First-principles data

Q: What does HSE06+D3 give for a 2D sheet of Sn3S3Se2Te (space group Cm) (1-layer-thick film) (remark: doubtful)?
A: The ionisation energy is 6.0 eV.

Task: estimate the PBEsol result for a neutral Fe vacancy (site 3 of 6) in CoFe14Ge (space group Cmmm) (32-atom host supercell).
Answer: mean outward relaxation of the nearest neighbours around the defect -0.065 Å and maximum host-atom displacement 0.070 Å

Q: What does PET-OMat-S (machine-learned potential) give for HfMnAs2 (space group P-3m1)?
A: The polycrystalline shear modulus in the Voigt-Reuss-Hill approximation is 49.33 GPa, the VRH Young's modulus is 120.9 GPa, the stiffness matrix element C11 is 133.9 GPa, the stiffness matrix element C12 is 47.15 GPa, the stiffness matrix element C13 is 50.35 GPa and the stiffness matrix element C33 is 102.2 GPa.

Task: estimate the r2SCAN-L result for the (100) surface plane of CsAsF4 (cesium tetrafluoroarsenate(III)) (space group C2) (11.4 Å thin film) (remark: doubtful: it includes the strain energy of another functional's geometry).
Answer: E_surf 0.1 J m⁻²

Q: What does r²SCAN give for the (111) surface plane of Ni2Si (dinickel silicide) (space group Fm-3m) (12.1 Å thin film)?
A: The electron work function is 4.5 eV.
As measured, Ni2Si (Pnma) has a work function of 4.94 eV.

Q: What does vdW-DF-C09 give for ScBiS2 (space group C2/c)?
A: The mean atomic volume is 24 Å^3/atom.

Task: estimate the LDA result for the Sc4GeTe4 (110) surface (space group C2/m) (3.8 Å thin film).
Answer: conduction band minimum below the vacuum level 4.6 eV

Q: What does vdW-DF2 give for Co10RhRuMo2W2 (space group Imm2) (remark: doubtful: it includes the strain energy of another functional's geometry)?
A: The ΔHf is 0.0 eV per atom.

Task: estimate the HISS+SOC result for the tetragonal hafnia (101) surface (11.7 Å thin film).
Answer: computed band-gap energy 6.7 eV
When bulk HfO2 (phase not stated) is measured, the band gap is 5.5 eV (approximate).

Q: What does PBEsol give for Ag6RbCsS4 (space group C2/m)?
A: The mean atomic volume is 29 Å^3/atom.

Task: estimate the LDA result for a 2D sheet of AlCrSe3 (space group P21/m) (layer count 2).
Answer: net magnetization 0.6 Bohr magnetons per atom

Q: What does r²SCAN give for Zn2Ag2CaBa (space group C2/m)?
A: The lattice parameter a is 8.176 Å, the cell parameter along the b axis is 4.716 Å and the lattice parameter c is 7.901 Å.

Task: estimate the r²SCAN result for Ni2Fe2Mn (space group R-3m).
Answer: N(E) within ~0.4 eV of EF 0.744 states/eV per atom, spin polarisation of the electronic states near the Fermi level -60.21 % and largest atomic spin magnetic moment 3.640 μ_B

Q: What does HSE06 give for a Ba substitutional on Sr in FeSr3N3 (space group P63/m) (site fraction 1/12)?
A: The N(E) within ~0.4 eV of EF is 0.149 states/eV per atom, the total magnetic moment per cell is 0.007 μ_B and the largest atomic spin magnetic moment is 2.040 μ_B.

Task: estimate the HSE06 result for a neutral Sc antisite on the Zr site in ZnZrSc2 (space group P4/mmm) (32-atom host supercell).
Answer: N(E) within ~0.4 eV of EF 0.762 states/eV per atom

Task: estimate the PBEsol result for an Ag substitutional on Hg in Zn2HgMg3Te6 (space group P3m1) (site fraction 1/4) (remark: doubtful: the moment doesn't fit the electron count, so bands are partly filled on this k-mesh).
Answer: total magnetic moment per cell 0.555 μ_B and largest atomic spin magnetic moment 0.076 μ_B